First-principles data

PET-OMat-S (machine-learned potential) gives IrNiGaBi (Pmn21) a lowest ω_opt(Γ) (< 0 if imaginary) of 45.16 1/cm. EAM (force field) gives CoNiCu2Al6 (P3m1) a lowest ω_opt(Γ) (< 0 if imaginary) of 49.80 1/cm. GGA-PBEsol predicts that Mg2CdZnO4 (P4mm) has a lowest ω_opt(Γ) (< 0 if imaginary) of 92.41 1/cm and an ε_∞ (isotropic average) of 4.550. PET-OMAD-S (machine-learned potential) predicts that SnSi2Ge3 (I-4m2) has a lowest ω_opt(Γ) (< 0 if imaginary) of 52.96 1/cm. PBE+D3(BJ) gives ordered GaTe0.5Se0.5 (P63mc) a lowest ω_opt(Γ) (< 0 if imaginary) of 18.45 1/cm. GGA-PBEsol predicts that PtNiGeSi (P4mm) has a lowest ω_opt(Γ) (< 0 if imaginary) of 88.23 1/cm. PBE+D3(BJ) gives SnPtS3Se (Pm) a lowest ω_opt(Γ) (< 0 if imaginary) of 97.71 1/cm. PET-OMat-S (machine-learned potential) predicts that TaNb2 (Fmmm) has a lowest ω_opt(Γ) (< 0 if imaginary) of 88.46 1/cm. PET-OMat-S (machine-learned potential) predicts that Pb6S3SeTe2 (P2/m) has a lowest ω_opt(Γ) (< 0 if imaginary) of -53.19 1/cm. MACE-MPA-0 (machine-learned potential) gives ordered In0.8Ga0.2Sb (Imm2) a lowest ω_opt(Γ) (< 0 if imaginary) of 36.47 1/cm. GGA-PBEsol gives TiW3Al2C2 (P3m1) a lowest ω_opt(Γ) (< 0 if imaginary) of 65.16 1/cm. PET-OMat-S+D3(BJ) (machine-learned potential) predicts that Cd2ZnCl6 (C2/m) has a lowest ω_opt(Γ) (< 0 if imaginary) of 38.76 1/cm. EAM (force field) predicts that TiTaW2 (Cmm2) has a lowest ω_opt(Γ) (< 0 if imaginary) of 62.33 1/cm. GGA-PBE gives MgTaNbO6 (P42nm) a lowest ω_opt(Γ) (< 0 if imaginary) of -55.85 1/cm, an ε_∞ (isotropic average) of 5.511, a directionally averaged long-wavelength refractive index of 2.348 and a signed birefringence (n_ε − n_ω) of 0.108. MACE-MPA-0 (machine-learned potential) predicts that Cu2InGaO4 (P-3m1) has a lowest ω_opt(Γ) (< 0 if imaginary) of 44.69 1/cm. r²SCAN gives Li2ScInO4 (I-4m2) a lowest ω_opt(Γ) (< 0 if imaginary) of 133.6 1/cm. GGA-PBEsol gives Y2ScInN4 (P4mm) a lowest ω_opt(Γ) (< 0 if imaginary) of 51.40 1/cm. GGA-PBEsol predicts that Mg2LaTaO6 (R-3) has a lowest ω_opt(Γ) (< 0 if imaginary) of 75.29 1/cm, an ε_∞ (isotropic average) of 4.336, a directionally averaged long-wavelength refractive index of 2.082 and a signed birefringence (n_ε − n_ω) of 0.060. AM05 predicts that Cd2NF (R-3m) has a lowest ω_opt(Γ) (< 0 if imaginary) of 104.5 1/cm. GGA-PBEsol predicts that Cd2HgSSe2 (Imm2) has a lowest ω_opt(Γ) (< 0 if imaginary) of 28.67 1/cm. GGA-PBEsol predicts that HgZnSeTe (P3m1) has a lowest ω_opt(Γ) (< 0 if imaginary) of 28.60 1/cm. PET-OMat-S (machine-learned potential) predicts that Pd2InSb (Pmn21) has a lowest ω_opt(Γ) (< 0 if imaginary) of 60.78 1/cm. PET-OMAD-S (machine-learned potential) predicts that Ti2NP (R-3m) has a lowest ω_opt(Γ) (< 0 if imaginary) of 223.1 1/cm. MACE-MPA-0 (machine-learned potential) gives Mo6C5 (C2/m) a lowest ω_opt(Γ) (< 0 if imaginary) of 104.9 1/cm. DFT-LDA predicts that HfWN2 (P-6m2) has a lowest ω_opt(Γ) (< 0 if imaginary) of 134.1 1/cm. PBEsol+D3(BJ) gives ordered Cd0.5Zn0.5Cl2 (C2/m) a lowest ω_opt(Γ) (< 0 if imaginary) of 60.55 1/cm. MACE-MPA-0 (machine-learned potential) predicts that YNbO4 (P21) has a lowest ω_opt(Γ) (< 0 if imaginary) of 95.23 1/cm. MACE-MPA-0 (machine-learned potential) predicts that TiIrSi2 (Pmc21) has a lowest ω_opt(Γ) (< 0 if imaginary) of 47.31 1/cm. PET-OMat-S (machine-learned potential) gives In2GaSb3 (I-4m2) a lowest ω_opt(Γ) (< 0 if imaginary) of 36.05 1/cm. SevenNet-0 (machine-learned potential) predicts that Ti3TaNi2Al6 (P2/m) has a lowest ω_opt(Γ) (< 0 if imaginary) of 53.70 1/cm. PET-MAD-S 1.6 (machine-learned potential) gives ScInN2 (P3m1) a lowest ω_opt(Γ) (< 0 if imaginary) of 128.5 1/cm. GGA-PBEsol gives WAlN2 (P3m1) a lowest ω_opt(Γ) (< 0 if imaginary) of 171.9 1/cm.